{"formula": "Ga3PdRh4", "sg": "#123", "xc": "r2SCAN meta-GGA", "R at λ = 450 nm [%]": 53, "R at λ = 550 nm [%]": 55, "R at λ = 633 nm [%]": 57, "R at λ = 650 nm [%]": 57}
{"formula": "Ho2Ti3Si4", "sg": "P41212", "xc": "r2SCAN meta-GGA", "Ho 5d PDOS at EF (states/eV/Ho atom)": 0.60, "Ti 3d PDOS at EF (states/eV/Ti atom)": 1.18, "Si 3p PDOS at EF (states/eV/Si atom)": 0.11}
{"formula": "Ni16Zr6Si7 G-phase", "xc": "r2SCAN meta-GGA", "principal EFG component Vzz at the Zr site [×10²¹ V/m²]": 5.99, "ηQ(Zr)": 0.00, "Zr quadrupolar coupling magnitude [MHz]": 25.5, "highest NQR transition frequency for Zr [MHz]": 7.64}
{"formula": "ZrRb2Si3O9", "sg": "#176", "xc": "r2SCAN meta-GGA", "conduction-band effective mass [m0]": 0.65}
{"formula": "ZrPdKF7", "sg": "#52", "xc": "r2SCAN meta-GGA", "⟨V_Bader⟩(K) [Å³]": 19.6, "⟨V_Bader⟩(Pd) [Å³]": 14.9, "⟨V_Bader⟩(Zr) [Å³]": 9.6, "⟨V_Bader⟩(F) [Å³]": 14.3}
{"formula": "Cr5V5P6", "sg": "#38", "xc": "r2SCAN meta-GGA", "DOS(EF) [per eV per atom]": 0.63}
{"formula": "monoclinic silicon monoarsenide", "xc": "r2SCAN+rVV10", "G-modulus [GPa]": 23.1, "elastic modulus [GPa]": 56.3, "Poisson's ratio": 0.22, "volumetric mass density [g/cm3]": 3.74, "bulk modulus (K) [GPa]": 22.3, "AU": 5.2, "lab value": "density 3.76 g/cm³"}
{"formula": "ordered Ta0.25Nb0.75Te2", "sg": "#187", "xc": "HSE06 hybrid DFT", "computed energy gap [eV]": 0.00}
{"formula": "cubic Cr3B7O13Br boracite", "xc": "HSE06 hybrid DFT", "computed smallest direct gap [eV]": 4.37}
{"formula": "PtAu2Sn6", "sg": "P-31m", "xc": "r2SCAN meta-GGA", "DOS(EF) [per eV per atom]": 0.39}
{"formula": "HgY2S4", "sg": "#227", "xc": "HSE06 hybrid DFT", "computed energy gap [eV]": 1.25}
{"formula": "CuPtLa2Ge4", "sg": "#38", "xc": "r2SCAN meta-GGA", "average imaginary part of the interband relative permittivity (800–2500 nm)": 41}